Calculated properties

Task: estimate the PET-MAD-S 1.6 (machine-learned potential) result for tetragonal Cs3 F1 H2(100) in #139 (10.8 Å thick film).
Answer: surface energy per unit area 0.26 J/m^2

Q: What does DFT-r2SCAN give for rhombohedral Ba2 Cu1 P1 Pd6(11-20) in #166 (13.6 Å thick film)?
A: The surface energy per unit area is 1.03 J/m^2.

Task: estimate the DFT-HSE06 result for tetragonal Ca1 Ge1 Ni1(100) in #129 (10.3 Å thick film) (remark: doubtful: it includes the strain energy of another functional's geometry).
Answer: surface energy per unit area 0.92 J/m^2

Q: What does PBEsol+SOC give for hexagonal Cd3 Gd1(10-10) in #194 (11.4 Å thick film)?
A: The surface energy per unit area is 1.00 J/m^2.

Task: estimate the DFT-PBEsol result for the (010) surface of La2Mo2C3 in C2/m (8.6 Å film).
Answer: surface energy per unit area 1.76 J/m^2

Task: estimate the DFT-r2SCAN result for monoclinic Ba1 In1 Pd1(001) in #12 (5.7 Å thick film).
Answer: surface energy per unit area 0.45 J/m^2

Task: estimate the DFT-HSE06 result for orthorhombic N5 Ti1 V1 Zr3(010) in #44 (8.9 Å thick film) (remark: not the ground state; doubtful: it includes the strain energy of another functional's geometry).
Answer: surface energy per unit area 1.40 J/m^2

Q: What does DFT-PBEsol give for tetragonal Hf4 N4 V1(100) in #87 (10.3 Å thick film)?
A: The surface energy per unit area is 2.21 J/m^2.

Task: estimate the HISS result for the (100) surface of orthorhombic TlO4Cl in Pnma (9.3 Å film) (remark: doubtful: it includes the strain energy of another functional's geometry).
Answer: surface energy per unit area 0.12 J/m^2

Q: What does DFT-r2SCAN give for orthorhombic Al1 Bi1 O4(100) in #65 (9.7 Å thick film)?
A: The surface energy per unit area is 1.75 J/m^2.

Q: What does DFT-HSE06 give for scheelite lutetium orthovanadate(101) (4.5 Å thick film)?
A: The surface energy per unit area is 0.60 J/m^2.

Q: What does mBEEF give for orthorhombic Al1 Co1 Ti1(001) in #63 (6.0 Å thick film) (remark: doubtful: it includes the strain energy of another functional's geometry)?
A: The surface energy per unit area is 2.15 J/m^2.

Task: estimate the r²SCAN+D3(BJ) result for orthorhombic In6 Ti5(001) in #71 (6.6 Å thick film).
Answer: surface energy per unit area 1.66 J/m^2

Q: What does r²SCAN+D3(BJ)-ATM+SOC give for tetragonal Hf1 Nb5 Ta4(101) in #123 (12.9 Å thick film) (remark: doubtful: it includes the strain energy of another functional's geometry)?
A: The surface energy per unit area is 2.67 J/m^2.

Q: What does PET-OMat-S (machine-learned potential) give for the (10-11) surface of Li2CaAg2P2 in R-3m (3.6 Å film)?
A: The surface energy per unit area is 0.88 J/m^2.

Task: estimate the DFT (LDA) result for tetragonal Co1 Ni4(001) in #87 (6.9 Å thick film) (remark: doubtful: it includes the strain energy of another functional's geometry).
Answer: surface energy per unit area 3.19 J/m^2

Task: estimate the HISS result for orthorhombic Br1 F3 Pd1 Rb2(110) in #38 (9.0 Å thick film) (remark: doubtful: it includes the strain energy of another functional's geometry).
Answer: surface energy per unit area 0.22 J/m^2

Task: estimate the DFT-PBEsol result for tetragonal Al4 Ni1 Si2 Y2(001) in #139 (9.5 Å thick film).
Answer: surface energy per unit area 1.28 J/m^2

Q: What does DFT-HSE06 give for trigonal Ir1 Pd1 Rh1(10-11) in #164 (9.2 Å thick film) (remark: doubtful: it includes the strain energy of another functional's geometry)?
A: The surface energy per unit area is 2.15 J/m^2.

Q: What does r²SCAN+SOC give for orthorhombic ordered Mg0.75Zn0.25Ga(100) in #71 (7.5 Å thick film) (remark: doubtful: it includes the strain energy of another functional's geometry)?
A: The surface energy per unit area is 0.66 J/m^2.

Task: estimate the DFT-r2SCAN result for monoclinic potassium ditungstate(010) in #14 (20.6 Å thick film).
Answer: surface energy per unit area 0.22 J/m^2

Q: What does HISS+SOC give for rhombohedral Au2 Sb1 Sn1(11-20) in #160 (10.3 Å thick film) (remark: doubtful: it includes the strain energy of another functional's geometry)?
A: The surface energy per unit area is 0.33 J/m^2.

Q: What does DFT-HSE06 give for the (100) surface of KH2NiPO5 in Pmn21 (5.5 Å film)?
A: The surface energy per unit area is 0.44 J/m^2.

Task: estimate the MACE-MPA-0 (machine-learned potential) result for orthorhombic Ti1 Zn1 Zr4(100) in #65 (10.8 Å thick film).
Answer: surface energy per unit area 1.50 J/m^2